r²SCAN, harmonic gives MAX-phase Zr₂InN (element: In) a minimum optical phonon frequency at q = 0 (r2SCAN, imaginary given as negative) of 66 cm-1, a frequency of the top phonon branch at Γ at the r2SCAN level, ignoring LO-TO splitting of 507 cm-1, an ω_min at cell-doubling q-points (r2SCAN, negative if imaginary) of 38 cm-1, a largest-magnitude imaginary frequency in the r2SCAN phonon spectrum (shown as negative, 0 if none) of 0 cm-1, a highest lattice vibrational frequency from the r2SCAN meta-GGA of 515 cm-1 and an avg. phonon freq. (DFT, r2SCAN) of 237 cm-1.

r²SCAN, harmonic predicts that the Y-Pd-Au compound Y₂Pd₅Au₅ in #12 has a minimum optical phonon frequency at q = 0 (r2SCAN, imaginary given as negative) of 63 cm-1, a frequency of the top phonon branch at Γ at the r2SCAN level, ignoring LO-TO splitting of 186 cm-1, an ω_min at cell-doubling q-points (r2SCAN, negative if imaginary) of 36 cm-1, a largest-magnitude imaginary frequency in the r2SCAN phonon spectrum (shown as negative, 0 if none) of 0 cm-1, a highest lattice vibrational frequency from the r2SCAN meta-GGA of 194 cm-1 and an avg. phonon freq. (DFT, r2SCAN) of 111 cm-1.

r²SCAN, harmonic predicts that SrTi2Nb2O6 in P4/mmm (at: A) has a minimum optical phonon frequency at q = 0 (r2SCAN, imaginary given as negative) of 72 cm-1, a frequency of the top phonon branch at Γ at the r2SCAN level, ignoring LO-TO splitting of 647 cm-1, an ω_min at cell-doubling q-points (r2SCAN, negative if imaginary) of -132 cm-1, a largest-magnitude imaginary frequency in the r2SCAN phonon spectrum (shown as negative, 0 if none) of -132 cm-1, a highest lattice vibrational frequency from the r2SCAN meta-GGA of 726 cm-1 and a lowest phonon at A (negative if imaginary) by r2SCAN of -132 cm⁻¹.

r²SCAN, harmonic gives InB3O6 in C2 a minimum optical phonon frequency at q = 0 (r2SCAN, imaginary given as negative) of 138 cm-1, a frequency of the top phonon branch at Γ at the r2SCAN level, ignoring LO-TO splitting of 1527 cm-1, an ω_min at cell-doubling q-points (r2SCAN, negative if imaginary) of 15 cm-1, a largest-magnitude imaginary frequency in the r2SCAN phonon spectrum (shown as negative, 0 if none) of 0 cm-1, a highest lattice vibrational frequency from the r2SCAN meta-GGA of 1576 cm-1 and an avg. phonon freq. (DFT, r2SCAN) of 622 cm-1.

r²SCAN, harmonic predicts that Al₂Si₂O₇ in #15 has a minimum optical phonon frequency at q = 0 (r2SCAN, imaginary given as negative) of 130 cm-1, a frequency of the top phonon branch at Γ at the r2SCAN level, ignoring LO-TO splitting of 1130 cm-1, an ω_min at cell-doubling q-points (r2SCAN, negative if imaginary) of 97 cm-1, a largest-magnitude imaginary frequency in the r2SCAN phonon spectrum (shown as negative, 0 if none) of 0 cm-1, a highest lattice vibrational frequency from the r2SCAN meta-GGA of 1182 cm-1 and an avg. phonon freq. (DFT, r2SCAN) of 539 cm-1.

r²SCAN, harmonic gives cobalt indium silicide (CoIn₂Si₂) in #12 a minimum optical phonon frequency at q = 0 (r2SCAN, imaginary given as negative) of 54 cm-1, a frequency of the top phonon branch at Γ at the r2SCAN level, ignoring LO-TO splitting of 375 cm-1, an ω_min at cell-doubling q-points (r2SCAN, negative if imaginary) of -42 cm-1, a largest-magnitude imaginary frequency in the r2SCAN phonon spectrum (shown as negative, 0 if none) of -42 cm-1 and a highest lattice vibrational frequency from the r2SCAN meta-GGA of 392 cm-1.

r²SCAN, harmonic predicts that Pd3P in Pnma has a minimum optical phonon frequency at q = 0 (r2SCAN, imaginary given as negative) of -9 cm-1, a frequency of the top phonon branch at Γ at the r2SCAN level, ignoring LO-TO splitting of 407 cm-1, an ω_min at cell-doubling q-points (r2SCAN, negative if imaginary) of 28 cm-1, a largest-magnitude imaginary frequency in the r2SCAN phonon spectrum (shown as negative, 0 if none) of -9 cm-1 and a highest lattice vibrational frequency from the r2SCAN meta-GGA of 407 cm-1.

r²SCAN, harmonic gives CaZrGe₂O₇ in #5 (element: Ca) a minimum optical phonon frequency at q = 0 (r2SCAN, imaginary given as negative) of 50 cm-1, a frequency of the top phonon branch at Γ at the r2SCAN level, ignoring LO-TO splitting of 896 cm-1, an ω_min at cell-doubling q-points (r2SCAN, negative if imaginary) of 35 cm-1, a largest-magnitude imaginary frequency in the r2SCAN phonon spectrum (shown as negative, 0 if none) of 0 cm-1, a highest lattice vibrational frequency from the r2SCAN meta-GGA of 924 cm-1 and an avg. phonon freq. (DFT, r2SCAN) of 385 cm-1.

r²SCAN, harmonic predicts that lanthanum niobium germanide (LaNb₂Ge₂) in #139 has a minimum optical phonon frequency at q = 0 (r2SCAN, imaginary given as negative) of 126 cm-1, a frequency of the top phonon branch at Γ at the r2SCAN level, ignoring LO-TO splitting of 256 cm-1, an ω_min at cell-doubling q-points (r2SCAN, negative if imaginary) of 85 cm-1, a largest-magnitude imaginary frequency in the r2SCAN phonon spectrum (shown as negative, 0 if none) of 0 cm-1, a highest lattice vibrational frequency from the r2SCAN meta-GGA of 266 cm-1 and an avg. phonon freq. (DFT, r2SCAN) of 168 cm-1.

r²SCAN, harmonic predicts that strontium zirconium oxide (Sr₂Zr₇O₁₆) in #148 has a minimum optical phonon frequency at q = 0 (r2SCAN, imaginary given as negative) of 107 cm-1, a frequency of the top phonon branch at Γ at the r2SCAN level, ignoring LO-TO splitting of 774 cm-1, an ω_min at cell-doubling q-points (r2SCAN, negative if imaginary) of 70 cm-1, a largest-magnitude imaginary frequency in the r2SCAN phonon spectrum (shown as negative, 0 if none) of 0 cm-1, a highest lattice vibrational frequency from the r2SCAN meta-GGA of 777 cm-1 and an avg. phonon freq. (DFT, r2SCAN) of 351 cm-1.

r²SCAN+rVV10, harmonic gives GeS (germanium monosulfide) in #63 a minimum optical phonon frequency at q = 0 (r2SCAN, imaginary given as negative) of 26 cm-1, a frequency of the top phonon branch at Γ at the r2SCAN level, ignoring LO-TO splitting of 426 cm-1, an ω_min at cell-doubling q-points (r2SCAN, negative if imaginary) of 19 cm-1, a largest-magnitude imaginary frequency in the r2SCAN phonon spectrum (shown as negative, 0 if none) of 0 cm-1, a highest lattice vibrational frequency from the r2SCAN meta-GGA of 426 cm-1 and an avg. phonon freq. (DFT, r2SCAN) of 216 cm-1.

r²SCAN, harmonic predicts that Sc2Ti2O7 in C2/m has a minimum optical phonon frequency at q = 0 (r2SCAN, imaginary given as negative) of 104 cm-1, a frequency of the top phonon branch at Γ at the r2SCAN level, ignoring LO-TO splitting of 886 cm-1, an ω_min at cell-doubling q-points (r2SCAN, negative if imaginary) of 75 cm-1, a largest-magnitude imaginary frequency in the r2SCAN phonon spectrum (shown as negative, 0 if none) of 0 cm-1, a highest lattice vibrational frequency from the r2SCAN meta-GGA of 996 cm-1 and an avg. phonon freq. (DFT, r2SCAN) of 387 cm-1.